DFT results

stannite copper cadmium tin sulfide (I-42m, tetragonal) by hybrid DFT (HSE06) (remark: doubtful) → computed max. energy gap near EF 1.013 eV; vs observed: band gap 1.4 eV (tetragonal)
Ga3TeSeS, Al substitutional on Ga (Al(Ga)) (next to 1 Ga, 1 S and 2 Te) in a sheet, doped with 8.33% aluminum by HISS (remark: doubtful: the k-mesh, or the interpolation on it, may be too coarse) → computed max. energy gap near EF 2.655 eV, computed electronic gap between occupied and empty levels 2.655 eV
Pb3Zr2TiO9 (Cm) by hybrid DFT (HSE06) → computed max. energy gap near EF 3.769 eV, computed electronic gap between occupied and empty levels 3.769 eV
Cd3ZnS4 (R3m) by HISS → computed max. energy gap near EF 2.746 eV, computed electronic gap between occupied and empty levels 2.746 eV
Nb4Pt5Ge5 (C2, monoclinic) by hybrid DFT (HSE06) → computed max. energy gap near EF 1.401 eV, computed electronic gap between occupied and empty levels 1.401 eV
Al6PAsSb4 (P1, triclinic), neutral Sb on the As site (Sb(As)), supercell size: 48 atoms by hybrid DFT (HSE06) → computed max. energy gap near EF 1.504 eV, computed electronic gap between occupied and empty levels 1.504 eV
Ge8S3Se5 (P1), neutral S vacancy (site 1 of 2), 32-atom cell by DFT-LDA → computed max. energy gap near EF 0.447 eV, computed electronic gap between occupied and empty levels 0.447 eV
Na2LiScCl6 (R3), neutral Li-on-Sc antisite, 40-atom cell by DD-RSH-CAM (remark: doubtful) → computed max. energy gap near EF 4.655 eV